PBEsol ΔSCF on r2SCAN+rVV10 geometries gives a surface Hf atom (bonded to 5 O and N, and to P of the adsorbate; 1.3 Å below the adsorbate-free surface's top heavy atom) beside intact adsorbed PH3 on aminated monoclinic HfO2(001), with 3.8 bridging NH2 and 3.8 bridging OH per nm² (coverage 0.95 per nm²) (remark: its lab check passed, but had no case like this; the surface is metastable, as it has a lower form; less sure for a transition metal in a compound) a Hf 4f7/2 chemical shift referenced to the substrate's own Hf 4f7/2 line of -0.21 eV.